Formula  Space group  Case  Method  Remark  Result
aqueous-phase ligand exchange [Ag(NO₃)(H₂O)₃] + NO₃⁻ ⇌ [Ag(NO₃)₂(H₂O)₂]⁻ + H₂O  -  ligand, in any protonation state: nitrate  ωB97M-V/C-PCM//B3LYP-D4 with no outer waters  the same calculation in ωB97M-V/SMD missed its lab check  common logarithm of the equilibrium binding constant at 25 °C -0.4
cubic SrTiO3  Pm-3m  Ba on Ti's site  DFT-HSE06  a further charge may be stable  maximum stable charge state, q_max 0.00 e; lowest stable charge state -2 e